Task: estimate the HSE06 ΔSCF on r2SCAN+rVV10 geometries result for a surface O atom (bonded to 3 Hf, and to Ti of the adsorbate; 1.5 Å below the adsorbate-free surface's top heavy atom) beside the adsorbed product of the step O-H* + Ti(OiPr)4 → O-Ti(OiPr)3* + iPrOH on hydroxylated (-111) surface of monoclinic HfO2 (2.3 terminal OH/nm², 2.3 bridging OH/nm², 2.3 H2O/nm²) (0.76 nm⁻² coverage) (remark: its lab check passed, but had no case like this; the product may have lower forms).
Answer: EB(O 1s) (adsorbate-free surface E_vac = 0, calibrated to one experimental line) 534.77 eV and ΔEB(O 1s) relative to the substrate line 0.04 eV